Computed values

α-cristobalite GeO2 in P41212 by SCAN+rVV10 => theoretical band gap 4.05 eV; vs experimental value: GeO2 (rutile, P42/mnm): band gap = 4.68 eV